Computed values

CdAlAsSe (Pca2₁), (010) surface plane / r2SCAN / E_surf: 0.30 J/m^2
Ca₂ScTaO₆ (P2₁/c), (010) surface plane / r2SCAN / E_surf: 1.42 J/m^2
Zr5N2 (C2/c), (110) surface / r2SCAN / E_surf: 2.03 J/m^2
Li₆Sr₅ (Cmmm), (010) surface plane / PBEsol / E_surf: 0.41 J/m^2